Simulation summary

[HSE06 ΔSCF] Al2O3 on Ga-terminated GaSb(001), mean line of the regular Ga atoms inside the GaSb in a stack (remark: one small model of the interface): Ga 2p core-level shift vs. GaCl₃ gas (solid BE from the GaSb VBM, gas BE from the vacuum level) = -9.34 eV